CC(O)C(O)O on Cu(111) | rev-vdW-DF2 | shortest C-Cu distance (adsorbate C, surface Cu) 1.91 Å | shortest O-Cu distance (adsorbate O, surface Cu) 2.05 Å | longest C-C bond length in the adsorbate 1.60 Å | largest C-O bond length inside the adsorbate 1.27 Å